First-principles data

Crystal  Functional  Remark  E_diss at 0 K [eV]
gas-phase dissociation Ru(allyl)I(CO)3⁻ (rearranged) → Ru(allyl)(CO)3⁻ + I  ωB97M-V//ωB97X-D3(BJ)  not checked against measurements  1.66
the gas-phase dissociation RhO3⁻ → RhO2 + O⁻  ωB97M-V//ωB97X-D3(BJ)  not checked against measurements; the double hybrid and the other functionals disagree  5.17
gas-phase dissociation RhMeCl⁻ → RhMe⁻ + Cl  ωB97M-V//ωB97X-D3(BJ)  not checked against measurements  4.69
gas-phase fragmentation of the MnCl2⁻ anion to Cl⁻ and neutral MnCl  ωB97M-V//ωB97X-D3(BJ)  not checked against measurements  2.64
gas-phase dissociation ZnCl(OtBu)⁻ → Zn(OtBu)⁻ + Cl  ωB97M-V//ωB97X-D3(BJ)  not checked against measurements  3.58
gas-phase dissociation SiCl2(SMe)⁺ → SiCl(SMe) + Cl⁺  ωB97M-V//ωB97X-D3(BJ)  not checked against measurements  8.70
InO⁻ formation by gas-phase elimination of atomic Br from InOBr⁻  ωB97M-V//ωB97X-D3(BJ)  not checked against measurements  2.58
gas-phase dissociation PPhCl2⁺ → PPhCl + Cl⁺  ωB97M-V//ωB97X-D3(BJ)  not checked against measurements  7.67